Simulation summary

| formula | symmetry | system | functional | remark | result |
|---|---|---|---|---|---|
| monoclinic HfO2 | P21/c | La on Hf's site next to interstitial Cu, charge -1, spin 1/2, about C1 symmetry, nucleus: La with 7 O at 2.24 to 2.46 Å, part of the defect, 3.05 Å from the atom with the most spin | PBEsol on HSE06 geometries | hardly checked against measurements for such a metal; this charge is never the stable one; the isotropic part lacks core polarization | A_iso(¹³⁹La) -3.52 MHz; ¹³⁹La dipolar hyperfine term A_dip (A∥ = A_iso + 2A_dip) 0.31 MHz |
| amorphous In-Ga oxide (In:Ga = 1:5) | - | Ga atom (bonded to 4 O; 3.78 Å from the defect) at an O vacancy holding one H (charge -1; as H on metal; the missing O was bonded to 1 In and 2 Ga; nearest metals In at 1.8 Å, Ga at 2.0 Å, Ga at 2.2 Å, Ga at 3.3 Å and Ga at 3.5 Å) | LAK on r2SCAN geometries | such values missed their lab check; a learned potential made the glass; metals trap two of the electrons, and in HSE06 such forms are almost never as stable as charge +1 | gallium-71 quadrupolar coupling C_Q 22.4 MHz |
| rhombohedral BaTiO3 | R3m, no. 160 | Zn substituting for Ba (Zn_Ba) | HSE06 | - | lowest stable charge state 0.00 e |
| bare bixbyite Y2O3(111) | - | ligand transfer O* + COF2 → O-COF* + F*, which hands F to a top Y atom (originally bonded to 5 O), 1.94 nm² cell | r2SCAN+rVV10 | the saddle covers only a later part of the step | net Bader charge on the reacting Y atom at the saddle point 2.22 e; net Bader charge on the reacting O atom at the saddle point -1.36 e; net Bader charge on the reacting C atom at the saddle point 2.35 e; net Bader charge on the reacting F atom at the saddle point -0.82 e |
| complex of RhClF5 with TiCl3F formed when RhF6 and TiCl4 exchange ligands in the gas phase | - | quartet state | ωB97M-V//ωB97X-D3(BJ) | not checked against measurements | 298 K enthalpy referenced to the isolated reactants -226.2 kJ/mol |
| rutile GeO2 | - | Al–As complex (Al_Ge–As_Ge), charge 0, atom: As with 6 O at 1.80 to 1.87 Å, part of the defect | PBEsol ΔSCF on r2SCAN geometries | such values missed their lab check | As 3d XPS chemical shift vs. As on the Ge site (q = +1) -0.40 eV |
| wurtzite GaN | P6_3mc, no. 186 | B–Mn complex (B_Ga–Mn_Ga), charge -1, C1 symmetry, local vibrational mode: the highest of 7, mainly a stretch of N-B | RPBE at r2SCAN's lattice | - | ν_harm 815 1/cm |
| gaseous La(NH2)(NMe2)2 | - | name: amidobis(dimethylamido)lanthanum | ωB97M-V//ωB97X-D3(BJ) | not checked against measurements | vertical ionization energy 7.31 eV; adiabatic ionization potential 6.65 eV; EA_vert 0.04 eV; adiabatic electron affinity (AEA) 0.19 eV; negative-ion vertical detachment energy 0.35 eV |